Simulation summary

Crystal & Case & Method & Remark & Most stable defect charge state with the Fermi energy at the valence-band maximum of Al$_{0.25}$Ga$_{0.75}$N [e] & Thermodynamically stable charge state at E$_F$ = E$_{CBM}$ in Al$_{0.25}$Ga$_{0.75}$N [e] \\
\hline
N-decorated V_O near the interface between Al$_2$O$_3$ and Al$_{0.25}$Ga$_{0.75}$N(0001) & 0.8 Å deep in a-Al$_2$O$_3$ on Ga-face Al$_{0.25}$Ga$_{0.75}$N (0001), interface 1 & TASK & one site in one model; shallow levels aren't counted & 1 & -1 \\
Al vacancy near the SiO$_2$/Al$_{0.25}$Ga$_{0.75}$N interface, polar faces of Al$_{0.25}$Ga$_{0.75}$N & site 5.9 Å inside Al$_{0.25}$Ga$_{0.75}$N from interface 1, where the metal face (0001) of Al$_{0.25}$Ga$_{0.75}$N meets SiO$_2$, with 4 N nearest neighbours & r2SCAN meta-GGA & one site in one model; shallow levels aren't counted; the defect moves or rebonds away from this site; a broken-symmetry spin state & 3 & -3 \\